Computed values

PBE+D3(BJ) predicts that PtZrS2Se2 (P3m1) has a density of 6.420 g/cc, a mean distance to the closest neighbouring atom of 2.537 Å, a cell length a of 3.676 Å, a unit-cell parameter c of 11.24 Å and a Zr-site bond length averaged over the 6 nearest neighbours of 2.568 Å.
r2SCAN gives cubic Laves phase CuBe2 (under 9 GPa) a theoretical E_g of 0.0 eV.
PBEsol gives Al2Co3Mn3N2 (Pmmm) a density of 6.981 g/cc, a mean distance to the closest neighbouring atom of 1.992 Å, a cell length a of 3.689 Å, a lattice constant b of 3.700 Å, a unit-cell parameter c of 7.383 Å and an Al-site bond length averaged over the 12 nearest neighbours of 2.612 Å.
r2SCAN predicts that MnSbPO5 (C2/m) has a net spin moment of 0.0 μ_B/atom.
PET-OMat-S (machine-learned potential) gives Na3AsSe4 (P-421c) (under biaxial strain of +2.25% in the (001) plane) an E_strained − E_unstrained of 2.638 meV per atom and an average in-plane stress (tensile positive) of 0.711 GPa.
r2SCAN gives LaYO3 (Cm) a theoretical smallest valence-to-conduction band gap at the same k-point of 4.128 eV.
PBE predicts that ZnNi12La (Fm-3c) has a formation enthalpy of -0.1 eV atom⁻¹.
PBE+D3 predicts that AlGa3InAs5 (C2) (ordered C2 structure with 50% unlike-atom pairs) (remark: doubtful: it includes the strain energy of another functional's geometry) has an E − E(Imm2 order, 40% unlike pairs) of -1.321 meV per atom.